Computed values

Calculations on La2PdPtGa2N2 [P-4m2] (1 + 1 superlattice) with PBEsol+DMFT yield a largest lasting magnetic moment of any d shell in the paramagnetic regime of 0.016 Bohr magnetons, a maximum equal-time d-shell moment of 0.750 Bohr magnetons and a quasiparticle mass enhancement of 1.004.

Calculations on K2Rh2SeS3 [Cm] with PBEsol+DMFT yield a largest lasting magnetic moment of any d shell in the paramagnetic regime of 0.000 Bohr magnetons and a maximum equal-time d-shell moment of 1.161 Bohr magnetons.

Calculations on O1-NiO2 [P-3m1] with PBEsol+DMFT yield a largest lasting magnetic moment of any d shell in the paramagnetic regime of 0.000 Bohr magnetons and a maximum equal-time d-shell moment of 1.195 Bohr magnetons.

Calculations on CrFeGeSi [P4/nmm] (1 + 1 superlattice) with PBEsol+DMFT yield a largest lasting magnetic moment of any d shell in the paramagnetic regime of 0.955 Bohr magnetons, a maximum equal-time d-shell moment of 2.093 Bohr magnetons and a quasiparticle mass enhancement of 1.731.

Calculations on Al2GaMn [P6_3/mmc] with PBEsol+DMFT yield a largest lasting magnetic moment of any d shell in the paramagnetic regime of 1.114 Bohr magnetons, a maximum equal-time d-shell moment of 2.156 Bohr magnetons and a quasiparticle mass enhancement of 1.993.

With PBEsol+DMFT, we obtain for Co3Ir2 [I4/mmm] a largest lasting magnetic moment of any d shell in the paramagnetic regime of 0.643 Bohr magnetons, a maximum equal-time d-shell moment of 1.594 Bohr magnetons and a quasiparticle mass enhancement of 1.774.

With PBEsol+DMFT, we obtain for Co2Ta [Fd-3m] a largest lasting magnetic moment of any d shell in the paramagnetic regime of 0.232 Bohr magnetons, a maximum equal-time d-shell moment of 1.477 Bohr magnetons and a quasiparticle mass enhancement of 1.365.

Calculations on Ir2TaV [P4/mmm] (1 + 1 superlattice) with PBEsol+DMFT yield a largest lasting magnetic moment of any d shell in the paramagnetic regime of 0.362 Bohr magnetons, a maximum equal-time d-shell moment of 1.871 Bohr magnetons and a quasiparticle mass enhancement of 1.219.